First-principles data

Q: What does HSE03 give for BaSnCu2P2 [P-3m1]?
A: The calculated band-gap energy is 0.00 eV.

Task: estimate the B1WC result for ordered Si0.5Sn0.5 [P3m1] ((0001) in-plane biaxial strain of -2.25%, no out-of-plane cell relaxation).
Answer: calculated lowest direct bandgap 1.502 eV

Task: estimate the OFR2 result for Sr2RuFeO6 [C2/m].
Answer: total magnetic moment per atom 0.64 Bohr magnetons per atom

Task: estimate the r2SCAN result for MnFe3Co3Pt [Pmm2] (+2.4% biaxial strain in the (010) plane).
Answer: maximum distance from Co to its first-shell neighbors 3.056 Å and strain perpendicular to the (010) plane -1.706 %

Q: What does PBEsol+D3 give for Ca5Bi2O2 [P4/mmm] (+2.4% biaxial strain parallel to (001))?
A: The mean atomic volume is 23.9 Å³ per atom.

Task: estimate the SevenNet-l3i5+D3(BJ) (machine-learned potential) result for Sr2Y2O5 [P4/mmm].
Answer: minimum optical phonon frequency ω_min at the Γ point (imaginary modes negative) -123.8 cm-1

Task: estimate the HSE06+D3 result for LaFBr2 [P63/mmc].
Answer: ρ 4.815 g/cm3, average nearest-neighbor distance 2.774 Å, a-axis length 4.207 Å, lattice constant c 14.30 Å and average Br-site bond length (6 nearest neighbors) 3.118 Å

Task: estimate the PBEsol result for K2HgSiSe4 [I-42m] (in the K2HgGeSe4 lattice).
Answer: elastic stiffness c13 8.68 GPa, elastic stiffness c33 70.81 GPa, elastic stiffness c44 6.66 GPa, Poisson's ratio (Hill) 0.295, v_L (polycrystal) 2.772 km/s and speed of sound (shear waves, polycrystal) 1.496 km/s

Task: estimate the r2SCAN result for Pt5CuAl4 [P4/mmm].
Answer: DOS within ~0.2 eV of E_F 0.235 states/eV per atom

Task: estimate the PBEsol+DMFT result for Cr3AgO8 [C2/m].
Answer: largest screened d-shell local moment in the paramagnetic phase 2.741 μ_B and highest instantaneous on-site magnetic moment of the d electrons 2.951 μ_B

Task: estimate the TM result for La3Pd4Pb4 [Immm].
Answer: DOS within ~0.4 eV of E_F 0.633 states/eV per atom

Task: estimate the HSE06 result for Ni5Cu4Ge2Sb [P3m1] (remark: doubtful: it includes the strain energy of another functional's geometry).
Answer: ΔH_f -0.10 eV/atom

Q: What does MACE-MPA-0 (machine-learned potential) give for Co3AgCu2 [P3m1] (remark: without LO-TO splitting)?
A: The maximum zone-center phonon frequency (no LO-TO splitting) is 236 cm-1.

Q: What does MACE-MPA-0 (machine-learned potential) give for Mg4PdHg2 [R-3m] (in the Mg4PdZn2 lattice)?
A: The elastic stiffness c44 is 24.00 GPa, the Poisson's ratio (Hill) is 0.353, the v_L (polycrystal) is 4.017 km/s, the speed of sound (shear waves, polycrystal) is 1.917 km/s and the Θ_D (elastic) is 241.3 K.

Q: What does GAM give for Mg2NiGaO6 [R3]?
A: The total magnetic moment per atom is 0.10 Bohr magnetons per atom.

Q: What does PBEsol+SOC give for V2MoSi2 [P4/mbm]?
A: The DOS within ~0.2 eV of E_F is 0.879 states/eV per atom.